HSE06 on r²SCAN geometries predicts that an O atom (bonded to 1 In, 1 Ga and 1 Zn; 2.61 Å from the defect) at an O vacancy (charge +2; the missing O was bonded to 1 In, 2 Ga and 1 Zn; nearest metals In at 2.3 Å, Zn at 2.4 Å, Ga at 2.6 Å, Ga at 2.7 Å and Ga at 3.1 Å) in amorphous In-Ga-Zn oxide (In:Ga:Zn = 3:2:1) (remark: such values missed their lab check; a learned potential made the glass) has a quadrupole coupling C_Q of ¹⁷O of 2.89 MHz.
optB86b-vdW on r²SCAN geometries gives an Au atom occupying a Ti lattice site (AuTi) in TaTiN2 (I4_1/amd, No. 141) (ordered alloy) (remark: not checked against measurements) a solution energy (against bulk Au and bulk Ti) of 7.45 eV.